Simulation summary

[DFT-LDA] CaAg in Cmcm, no. 63, +1% biaxial strain in the (001) plane, other dimensions held: density of states within about 0.2 eV of the Fermi energy = 0.572 states/eV per atom, ⟨v_F⟩ = 5.588 10⁵ m/s
[GGA-PBE] K2BiSbO6 in R3, -4.5% biaxial strain in the (10-10) plane, other dimensions held: computed E_g^dir = 1.962 eV
[DFT-LDA] NiPdOSe in Cm, no. 8: formation enthalpy = -0.45 eV/atom
[DFT-LDA] InGaPAs in P-4m2, no. 115, -0.75% biaxial strain in the (001) plane: atomic volume = 23.3 Å3/atom